Formula & System & Theory & Remark & Result \\
\hline
amorphous HfO2 & one Kr atom, at one cell's bottleneck, centred 1.18 Å from the nearest atom of the undisturbed glass, closest contact Kr to O 2.43 Å & r²SCAN+rVV10 & a learned potential made the glass; bonds of the glass change; the gas only turns or shifts at the saddle; the barrier is only a lower bound for its path; a lower path may be missing & hop distance over the barrier 0.6 Å; maximum net displacement of a glass atom in the jump over the barrier 1.3 Å; single-hop migration barrier from the shallower site (coarser settings) 0.28 eV; diffusion barrier of that individual hop from its more stable site, with coarser settings 0.61 eV \\
Si36F8O68 model of FSG (SiOF) containing 7 atom % F & one NO molecule, at the bottleneck of one simulation cell, in a ring of 7 Si and 7 O, centered 2.09 Å from the nearest atom of the unperturbed glass, shortest O–O contact 2.61 Å & r²SCAN+rVV10 & the glass is a bond-switching model; the search can miss sites where the gas takes an electron or reacts & hop distance over the barrier 4.6 Å; maximum net displacement of a glass atom in the jump over the barrier 0.3 Å; single-hop migration barrier from the shallower site (coarser settings) 0.10 eV; diffusion barrier of that individual hop from its more stable site, with coarser settings 0.74 eV \\
amorphous silicon oxycarbide with 9% C and no H (modelled as Si42C10O64) & one Ar atom, at one cell's bottleneck, in a ring of 10 Si, 1 C and 9 O atoms, centred 2.33 Å from the nearest atom of the undisturbed glass, closest contact Ar to O 2.57 Å & r²SCAN+rVV10 & the glass is a bond-switching model & hop distance over the barrier 5.9 Å; maximum net displacement of a glass atom in the jump over the barrier 0.2 Å; single-hop migration barrier from the shallower site (coarser settings) 1.18 eV; diffusion barrier of that individual hop from its more stable site, with coarser settings 1.18 eV \\
PSG with a cation fraction P/(P + Si) of 1/9 (model Si32P4O74) & one H2O molecule, bottleneck of one cell, ring = 6 Si + 1 P + 7 O, d(bottleneck center–nearest atom) = 2.32 Å in the unperturbed host, guest–host d_min = 2.05 Å for H···O & r²SCAN+rVV10 & the glass is a bond-switching model; one of the path's saddles is unconfirmed, so the barrier may be too low & hop distance over the barrier 4.2 Å; maximum net displacement of a glass atom in the jump over the barrier 0.6 Å; single-hop migration barrier from the shallower site (coarser settings) 0.12 eV; diffusion barrier of that individual hop from its more stable site, with coarser settings 0.58 eV \\
densified SiO2 glass & one Kr atom, at the migration bottleneck of one glass model, inside a ring with 8 Si and 8 O members, centred 1.69 Å from the nearest atom before gas insertion, tightest contact 2.60 Å from guest Kr to host O & r²SCAN+rVV10 & the glass is a bond-switching model & hop distance over the barrier 6.5 Å; maximum net displacement of a glass atom in the jump over the barrier 0.8 Å; single-hop migration barrier from the shallower site (coarser settings) 1.13 eV; diffusion barrier of that individual hop from its more stable site, with coarser settings 2.87 eV \\
Zr2Al2O7 glass & one He atom, bottleneck of one cell, ring = 1 Al + 3 Zr + 4 O, d(bottleneck center–nearest atom) = 1.63 Å in the unperturbed host, guest–host d_min = 1.90 Å for He···O & r²SCAN+rVV10 & a learned potential made the glass & hop distance over the barrier 2.5 Å; maximum net displacement of a glass atom in the jump over the barrier 0.5 Å; single-hop migration barrier from the shallower site (coarser settings) 0.45 eV; diffusion barrier of that individual hop from its more stable site, with coarser settings 0.74 eV \\
H-containing amorphous SiBCN (8 at.% H, simulated as Si28B24N54C8H10) & one He atom, at the bottleneck in one glass model, encircled by 8 Si, 3 B and 11 N atoms, centred 1.95 Å from the closest atom of the undistorted host, tightest contact 1.99 Å from guest He to host H & r²SCAN+rVV10 & the glass is a bond-switching model & hop distance over the barrier 5.5 Å; maximum net displacement of a glass atom in the jump over the barrier 0.0 Å; single-hop migration barrier from the shallower site (coarser settings) 0.25 eV; diffusion barrier of that individual hop from its more stable site, with coarser settings 0.29 eV \\
porous organosilicate glass (SiCOH) with a CH3:Si ratio of 2:3 (Si27C18O45H54 model) & one Ar atom, one amorphous cell, at the diffusion path's bottleneck, nearest atom 3.16 Å from its center in the gas-free matrix, minimum penetrant–matrix distance Ar–H 3.19 Å & r²SCAN+rVV10 & the glass is a bond-switching model; the top is approximate, as no saddle converged & hop distance over the barrier 2.2 Å; maximum net displacement of a glass atom in the jump over the barrier 0.1 Å; single-hop migration barrier from the shallower site (coarser settings) 0.00 eV; diffusion barrier of that individual hop from its more stable site, with coarser settings 0.01 eV \\
borophosphosilicate glass (Si28B6P4O75, B:P:Si = 3:2:14) & one Cl2 molecule, at one cell's bottleneck, in a ring of 7 Si, 3 B, 1 P and 11 O atoms, centred 1.73 Å from the nearest atom of the undisturbed glass, closest contact Cl to B 2.62 Å & r²SCAN+rVV10 & the glass is a bond-switching model; bonds of the glass change & hop distance over the barrier 1.8 Å; maximum net displacement of a glass atom in the jump over the barrier 1.5 Å; single-hop migration barrier from the shallower site (coarser settings) 0.31 eV; diffusion barrier of that individual hop from its more stable site, with coarser settings 1.02 eV \\
carbon-doped oxide (SiCOH) with one CH3 for every three Si (amorphous Si30C10O55H30 model) & one Xe atom, one amorphous cell, at the diffusion path's bottleneck, nearest atom 2.05 Å from its center in the gas-free matrix, minimum penetrant–matrix distance Xe–H 2.82 Å & r²SCAN+rVV10 & the glass is a bond-switching model & hop distance over the barrier 4.8 Å; maximum net displacement of a glass atom in the jump over the barrier 3.1 Å; single-hop migration barrier from the shallower site (coarser settings) 0.18 eV; diffusion barrier of that individual hop from its more stable site, with coarser settings 1.01 eV \\
TiO2 glass & one He atom, at the migration bottleneck of one glass model, inside a ring with 6 Ti and 6 O members, centred 1.34 Å from the nearest atom before gas insertion, tightest contact 2.02 Å from guest He to host O & r²SCAN+rVV10 & a learned potential made the glass; bonds of the glass change & hop distance over the barrier 2.1 Å; maximum net displacement of a glass atom in the jump over the barrier 0.3 Å; single-hop migration barrier from the shallower site (coarser settings) 0.06 eV; diffusion barrier of that individual hop from its more stable site, with coarser settings 0.20 eV \\
hybrid organosilica glass (SiCOH) with CH2 substituted for one in four bridging oxygens (simulation cell Si32C16O48H32) & one H2 molecule, passing through a ring of 9 Si, 3 C and 6 O at one cell's bottleneck, centered 1.06 Å from the nearest atom of the glass before gas insertion, closest approach H to H 1.94 Å & r²SCAN+rVV10 & the glass is a bond-switching model & hop distance over the barrier 7.1 Å; maximum net displacement of a glass atom in the jump over the barrier 0.1 Å; single-hop migration barrier from the shallower site (coarser settings) 0.56 eV; diffusion barrier of that individual hop from its more stable site, with coarser settings 0.58 eV \\
amorphous SiOCN with 11% H (modelled as Si40O40N18C10H14) & one triplet O2 molecule, at one cell's bottleneck, in a ring of 7 Si, 2 N and 5 O atoms, centred 1.73 Å from the nearest atom of the undisturbed glass, closest contact O to O 2.37 Å & r²SCAN+rVV10 & the glass is a bond-switching model; the search can miss sites where the gas takes an electron or reacts & hop distance over the barrier 7.0 Å; maximum net displacement of a glass atom in the jump over the barrier 0.1 Å; single-hop migration barrier from the shallower site (coarser settings) 1.86 eV; diffusion barrier of that individual hop from its more stable site, with coarser settings 1.87 eV \\
amorphous Nb2O5 & one He atom, at one cell's bottleneck, in a ring of 6 Nb and 6 O atoms, centred 1.95 Å from the nearest atom of the undisturbed glass, closest contact He to O 2.25 Å & r²SCAN+rVV10 & a learned potential made the glass & hop distance over the barrier 5.4 Å; maximum net displacement of a glass atom in the jump over the barrier 0.2 Å; single-hop migration barrier from the shallower site (coarser settings) 0.31 eV; diffusion barrier of that individual hop from its more stable site, with coarser settings 0.55 eV \\
Si4O5N2 glass & one NO molecule, in one cell's bottleneck window, ringed by 6 Si, 1 N and 5 O, centered 1.97 Å from the nearest glass atom before guest insertion, minimum guest–host separation 2.33 Å (N–O) & r²SCAN+rVV10 & a learned potential made the glass; the search can miss sites where the gas takes an electron or reacts & hop distance over the barrier 4.8 Å; maximum net displacement of a glass atom in the jump over the barrier 0.2 Å \\
hydrogenated amorphous carbon with 36 atomic percent hydrogen (simulated as C96H54) & one Ar atom, one amorphous cell, at the diffusion path's bottleneck, nearest atom 1.6 Å from its center in the gas-free matrix, minimum penetrant–matrix distance Ar–H 2.04 Å & r²SCAN+rVV10 & the glass is a bond-switching model & hop distance over the barrier 3.5 Å; maximum net displacement of a glass atom in the jump over the barrier 0.9 Å; single-hop migration barrier from the shallower site (coarser settings) 0.36 eV; diffusion barrier of that individual hop from its more stable site, with coarser settings 1.97 eV \\
SiO2 (amorphous, Si:OH = 6:1, model formula Si36O75H6) & one HCl molecule, at the migration bottleneck of one glass model, inside a ring with 10 Si and 10 O members, centred 0.68 Å from the nearest atom before gas insertion, tightest contact 1.56 Å from guest H to host O & r²SCAN+rVV10 & the glass is a bond-switching model; the top is approximate, as no saddle converged & hop distance over the barrier 6.3 Å; maximum net displacement of a glass atom in the jump over the barrier 0.4 Å; single-hop migration barrier from the shallower site (coarser settings) 1.60 eV; diffusion barrier of that individual hop from its more stable site, with coarser settings 1.75 eV \\
InGaZnO4 glass & one He atom, at the limiting constriction of one cell, ringed by 3 Ga, 2 In, 1 Zn and 6 O atoms, centre 1.22 Å from the nearest atom of the unperturbed matrix, nearest contact He–O at 2.02 Å & r²SCAN+rVV10 & a learned potential made the glass; bonds of the glass change & hop distance over the barrier 2.9 Å; maximum net displacement of a glass atom in the jump over the barrier 0.1 Å; single-hop migration barrier from the shallower site (coarser settings) 0.54 eV; diffusion barrier of that individual hop from its more stable site, with coarser settings 0.85 eV \\
amorphous SiC:H with a hydrogen content of 42 at.% (simulation cell Si40C44H60) & one HCl molecule, at the migration bottleneck of one glass model, centred 1.82 Å from the nearest atom before gas insertion, tightest contact 1.23 Å from guest H to host H & r²SCAN+rVV10 & the glass is a bond-switching model; for the intact gas, which may also react with the glass; a lower path may be missing & hop distance over the barrier 3.7 Å; maximum net displacement of a glass atom in the jump over the barrier 2.1 Å; single-hop migration barrier from the shallower site (coarser settings) 0.33 eV; diffusion barrier of that individual hop from its more stable site, with coarser settings 1.44 eV \\
amorphous SiCN:H dielectric whose H atomic fraction is 39% (represented by Si36N22C28H54) & one triplet O2 molecule, one amorphous cell, at the diffusion path's bottleneck, nearest atom 1.9 Å from its center in the gas-free matrix, minimum penetrant–matrix distance O–H 2.30 Å & r²SCAN+rVV10 & the glass is a bond-switching model; the search can miss sites where the gas takes an electron or reacts & hop distance over the barrier 6.1 Å; maximum net displacement of a glass atom in the jump over the barrier 0.1 Å; single-hop migration barrier from the shallower site (coarser settings) 0.24 eV; diffusion barrier of that individual hop from its more stable site, with coarser settings 0.28 eV \\